Calculated properties

When Li₂CuCl₃ (lithium copper chloride) (P3̄m1, trigonal) (P = 9 GPa) is calculated with PBEsol0, the theoretical lowest direct bandgap is 6.037 eV.
When Mg₂Zn₂S₃Se (Pm, monoclinic) is calculated with GLLB-SC, the theoretical lowest direct bandgap is 3.470 eV.
We ran HSE03 on Ba₂ZrTiO₆ (barium zirconium titanium oxide) (P4mm, tetragonal) (under uniaxial strain of +1% in the [100] direction) and found that its theoretical lowest direct bandgap is 3.814 eV.
We ran PBE0@PBE on cubic Rb₂SnBr₆ (ε_biax = -1.5% in the (110) plane) and found that its theoretical lowest direct bandgap is 2.901 eV.
When alpha-KHF2 (I4/mcm) (-0.75% uniaxial strain along [100]) is calculated with HSE06@PBE, the theoretical lowest direct bandgap is 9.114 eV.
When Cd5PbS6 (Cm) is calculated with r2SCAN meta-GGA, the theoretical lowest direct bandgap is 1.987 eV.
We ran WC on Sn₂WSiO₈ (R3m, rhombohedral) and found that its theoretical lowest direct bandgap is 1.869 eV.
When zinc-blende SiGe (F-43m) is calculated with HSE06 hybrid DFT, the theoretical lowest direct bandgap is 2.191 eV.